First-principles data

magnesium indium selenide in I-4 by r²SCAN → net spin moment 0.00 μB per atom
Hg2In8SnSe3S13 in R3m by r²SCAN → net spin moment 0.00 μB per atom
Sc2Hf3CN4 in I4/mmm by r²SCAN → net spin moment 0.00 μB per atom
scandium arsenide Sc2As in Ccce by r²SCAN (remark: the magnetic order is undecided) → net spin moment 0.19 μB per atom
bismuth vanadium oxide Bi3VO7 in P-1 by r²SCAN → net spin moment 0.00 μB per atom
K2SbOF5 in C2/m by r2SCAN+rVV10 → net spin moment 0.00 μB per atom
niobium tin carbide Nb2Sn2C in P6_3/mmc by r²SCAN → net spin moment 0.00 μB per atom
manganese oxide Mn5O8 in C2/m by r2SCAN+U → net spin moment 0.00 μB per atom
neodymium osmium silicide NdOsSi3 in I4mm by r²SCAN (remark: 4f moments left out) → net spin moment 0.00 μB per atom
SrLa7Cr4Ru4O24 in P1 by r²SCAN (remark: the magnetic order is undecided) → net spin moment 0.12 μB per atom
rhodium molybdenum telluride RhMoTe4 in Pmn2_1 by r2SCAN+D4 (remark: the magnetic order is undecided) → net spin moment 0.17 μB per atom
titanite (calcium titanium silicate) in C2/c by HSE → net spin moment 0.00 μB per atom
barium tungsten nitride BaW4N6 in Pmm2 by r2SCAN+rVV10 → net spin moment 0.00 μB per atom
ordered Sn0.125Ge0.5Si0.375 in P-43m by r2SCAN+rVV10 → net spin moment 0.00 μB per atom
Ag2ZnBe3Al2Te8 in P-4 by r2SCAN+rVV10 → net spin moment 0.00 μB per atom
tin vanadium bromide SnV2Br6 in P222_1 by r²SCAN → net spin moment 0.00 μB per atom